crystal & system & functional & remark & result \\
\hline
β-Si3N4(0001) surface with 6.0 NH2 and 6.0 NH groups per nm² & surface N atom (bonded to 2 H and Si, and to Hf of the adsorbate; donating 2 H bonds to N; level with the adsorbate-free surface's top heavy atom) beside intact adsorbed HfI4, areal coverage of 0.67 per square nanometer & r2SCAN ΔSCF on r2SCAN+rVV10 geometries & its lab check passed, but had no case like this & N 1s XPS peak position on a binding-energy scale zeroed at the adsorbate-free surface's vacuum level and calibrated with one measured line 402.93 eV; N 1s chemical shift referenced to the substrate's own N 1s line 2.51 eV; initial-state contribution to the substrate-referenced nitrogen 1s binding-energy shift 2.22 eV; core-hole screening contribution to the N 1s BE shift relative to the substrate signal 0.29 eV \\
(101) surface of α-cristobalite SiO2 with Si-CH3 groups at a coverage of 4.9 nm⁻² & N atom (in C2H6N; bonded to 2 C, and to C of the surface) of reacted Sn(NMe2)4 (split into C7H21N3Sn (with CH3 from the slab, with no bond to the surface) and C2H6N (on Si)), areal coverage of 0.61 per square nanometer & HSE06 ΔSCF on r2SCAN+rVV10 geometries & its lab check passed, but had no case like this; other products may be lower & N 1s XPS peak position on a binding-energy scale zeroed at the adsorbate-free surface's vacuum level and calibrated with one measured line 404.92 eV \\